Computed values

## monoclinic K₂Fe₂AlGaH₁₂ (C2)
mBJ results
conduction-band effective mass: 1.75 m_e

## hexagonal KPbBi (P6₃mc)
r²SCAN results
conduction-band effective mass: 0.23 m_e

## tetragonal Fr₂RbNbTe₄ (I4̄2m)
r2SCAN+SOC results
conduction-band effective mass: 0.83 m_e

## monoclinic NaLi₃Mn₂Br₄Cl₄ (Pm)
SCAN results
remark: doubtful
conduction-band effective mass: 1.95 m_e